When the gas-phase protolysis MoOCl4 + PH3 → MoO(PH2)Cl3 + HCl is calculated with PBE0-D3(BJ)//ωB97X-D3(BJ) (remark: the same calculation in ωB97M-V missed its lab check on activation energies), the activation enthalpy ΔH‡ at 298 K for the singlet pathway from isolated reactants is 41.7 kJ mol⁻¹.

We ran r2SCAN-D4//ωB97X-D3(BJ) on the insertion channel of the gas-phase SiF2 + VCl4 reaction leading to V(SiClF2)Cl3 (remark: the same calculation in ωB97M-V missed its lab check on activation energies) and found that its 298 K activation enthalpy for the doublet channel measured from the separated-reactant asymptote is -6.1 kJ mol⁻¹.